Q: What does HSE06 on r²SCAN+rVV10 geometries give for Sn-doped SrTiO3 perovskite (7 Sn replacing Ti per 8 f.u.) (single quasirandom configuration, fully relaxed at zero pressure) (remark: not checked against measurements)?
A: The E_form from 0.125 perovskite-type SrTiO3 and 0.875 perovskite-type SrSnO3 is 21.7 meV per formula unit.